When Cl on O's site next to Zn on Ga's site in β-Ga2O3 (C2/m) (charge +1, spin 1/2, on the Ga site with 4 O at a mean 1.84 Å and the O site with 3 Ga at a mean 1.91 Å, about C1 symmetry, nucleus: Cl with 1 Zn at 2.31 Å and 2 Ga at 2.35 to 2.37 Å, part of the defect, 3.18 Å from the atom with the most spin) is calculated with HSE (remark: the isotropic part lacks core polarization; in a test radical the isotropic part was over 25% off the all-electron value), the principal ³⁵Cl hyperfine value (smallest in size) is -1.50 MHz, the principal ³⁵Cl hyperfine value (middle in size) is -1.52 MHz and the principal ³⁵Cl hyperfine value (largest in size) is 1.63 MHz.